DFT (r2SCAN) gives substitutional silver on the mercury site (Ag_Hg) in ordered Mg0.25Hg0.75Te [#215] (1 in every 12 substituted) an energy of substitution of 0.58 eV.
DFT (r2SCAN) gives substitutional cobalt on the nickel site (Co_Ni) (next to 2 Fe, 2 Mn and 8 Ni) in MnFeNi6 [#123] (1 in every 24 substituted) an energy of substitution of 0.22 eV.
optPBE-vdW predicts that Cd substituting for In in BaAu2InBi [I-4m2] (1 in 5) has an energy of substitution of 0.08 eV.
r²SCAN+rVV10 predicts that substitutional cadmium on the indium site (Cd_In) in Ba2AuInO4 [#123] (1 in every 4 substituted) has an energy of substitution of 2.79 eV.